Task: estimate the DFT (r2SCAN) result for Hf2SiN4 (space group #227).
Answer: lattice constant a 8.625 Å, density 9.133 g/cm³, mean distance to the nearest neighbour 1.928 Å, shortest distance from Hf to its first shell of neighbours 2.180 Å and longest distance from Hf to its first shell of neighbours 2.180 Å

Task: estimate the DFT (PBE) result for Pt2GeSi (space group #26) (-3% [010] uniaxial strain).
Answer: lattice constant a 3.746 Å, lattice constant b 5.915 Å, lattice constant c 5.782 Å, density 12.72 g/cm³, mean distance to the nearest neighbour 2.446 Å and shortest distance from Ge to its first shell of neighbours 2.516 Å